DFT results

Q: What does r²SCAN+rVV10 give for the etch step (*O)Si(OH)3 + HCOOH(g) → *OH + Si(OCHO)(OH)3(g) (HCOOH breaking the last Si-O back bond; once the site has reacted with 2 H2O) on amorphous SiO2 with 4.1 OH per nm² (at the Si that starts bonded to O at 1.61, O at 1.61, O at 1.63 and O at 1.65 Å, whose 1.63 Å bond breaks, 1.45 nm² cell) (remark: one patch of a glass that a learned potential made; one site of one small amorphous model; the surface is metastable, as it has a lower form; so low a frequency is only rough)?
A: The lower bound for the imaginary wavenumber at the transition state is 177 cm^-1.

Q: What does r²SCAN+rVV10 give for the etch step (*Ge)(*GeH)(*Si)Si(OH) + H2O(g) + H2O(g) → (*GeH)(*Si)Si(OH)2 + *GeH + H2O(g) (H2O breaking the Si-Ge back bond, with a second H2O as the proton's relay) on dimerized Si0.5Ge0.5(100) with OH at the Si end and H at the Ge end of each dimer, on alternating sides of the row (at the Si that starts bonded to O at 1.66, Si at 2.36, Ge at 2.39 and Ge at 2.47 Å, whose 2.39 Å bond breaks, 1.22 nm² cell) (remark: one random arrangement of the alloy)?
A: The lower bound for the imaginary wavenumber at the transition state is 718 cm^-1.

Task: estimate the r²SCAN+rVV10 result for the reaction C5H9O2* + H* → C4H10 + CO2* at a full inhibitor layer of pivalic acid (bound by tBuCOOH + NH2* → C5H9O2* + NH3; 3.4 per nm²) on amorphous Si3N4 surface with 4.3 NH2 nm⁻² and 4.3 NH nm⁻² (1.16 nm² cell) (remark: an unconfirmed saddle; one patch of a glass that a learned potential made; the saddle may be that of another motion; the slab has a lower form).
Answer: lower limit on the imaginary-mode wavenumber at the TS 1650 cm^-1

Q: What does r²SCAN+rVV10 give for the reaction C (adatom) + Si (top layer) → C (top layer) + Si (adatom) (an adatom's exchange into the top layer) on clean Si0.75Ge0.25(001)-2×1, strained to the lattice of Si (−1.0%) (2.36 nm² cell) (remark: one random arrangement of the alloy)?
A: The lower bound on ν‡ (imaginary mode, absolute value) is 112 cm^-1.

Task: estimate the r²SCAN+rVV10 result for the reaction C4H12NSi* + H2 → C4H13NSi + H* at a full inhibitor layer of bis(dimethylamino)dimethylsilane (bound by SiMe2(NMe2)2 + H* → SiC4H12N* + C2H7N; 2.3 per nm²) on m-ZrO2(-111) hydroxylated with 4.5 bridging OH nm⁻² (1.33 nm² cell).
Answer: lower limit on the imaginary-mode wavenumber at the TS 449 cm^-1 and zero-point vibrational energy (ZPVE) correction to the transition-state energy vs separated reactants 0.14 eV

Q: What does r²SCAN+rVV10 give for the reaction Sb (adatom) + As (top layer) → Sb (top layer) + As (adatom) (an adatom's exchange into the top layer) on otherwise bare Si(001)-2×1 surface with a full top layer of As atoms (2.36 nm² cell)?
A: The lower bound on ν‡ (imaginary mode, absolute value) is 81 cm^-1.

Q: What does r²SCAN+rVV10 give for the reaction C2H3O2* + H2O → AcOH + OH* at a full inhibitor layer of acetic acid (bound by AcOH → C2H3O2* + ½ H2; 7.4 per nm²) on bare W(110) slab (1.48 nm² cell) (remark: an unconfirmed saddle)?
A: The lower limit on the imaginary-mode wavenumber at the TS is 181 cm^-1 and the zero-point vibrational energy (ZPVE) correction to the transition-state energy vs separated reactants is 0.12 eV.

Q: What does r²SCAN+rVV10 give for the reaction SiH3(NiPr2) → SiH3* + NiPr2* (SiH3(NiPr2) = (diisopropylamino)silane) on bare Ru(0001) slab (1.01 nm² cell)?
A: The lower limit on the imaginary-mode wavenumber at the TS is 223 cm^-1.

Q: What does r²SCAN+rVV10 give for the etch step (*Si)2(*SiCl)SiCl + NH3(g) → (*Si)2(*SiCl)Si(NH2) + HCl(g) (NH3 replacing Cl) on Si(100)-(2×1):Cl with one Cl per dimer atom (1.18 nm² cell) (remark: the saddle covers only a later part of the step; so low a frequency is only rough)?
A: The lower bound for the imaginary wavenumber at the transition state is 63 cm^-1.

Q: What does r²SCAN+rVV10 give for the etch step (*NH)2(*O)Si(OH) + HF(g) → (*NH)2SiF(OH) + *OH (HF breaking the Si-O back bond, with a neighbouring group of the surface as the proton's relay) on amorphous Si2N2O with 1.7 NH2, 3.4 OH and 3.4 NH per nm² (at the Si that starts bonded to O at 1.62, O at 1.66, N at 1.70 and N at 1.73 Å, whose 1.66 Å bond breaks, 1.18 nm² cell) (remark: one patch of a glass that a learned potential made; one site of one small amorphous model; the saddle covers only a later part of the step; the surface is metastable, as it has a lower form)?
A: The lower bound for the imaginary wavenumber at the transition state is 1556 cm^-1.

Task: estimate the r²SCAN+rVV10 result for the reaction P (adatom) + As (top layer) → P (top layer) + As (adatom) (an adatom's exchange into the top layer) on otherwise bare Si(001)-2×1 surface with a full top layer of As atoms (2.36 nm² cell).
Answer: lower bound on ν‡ (imaginary mode, absolute value) 77 cm^-1